{"compound": "C19H14O2S3", "space_group": "P-1, triclinic", "method": "r2SCAN+rVV10", "average Bader volume of C [Å³]": 10.5, "average Bader volume of H [Å³]": 6.4, "average Bader volume of O [Å³]": 17.6, "average Bader volume of S [Å³]": 25.1}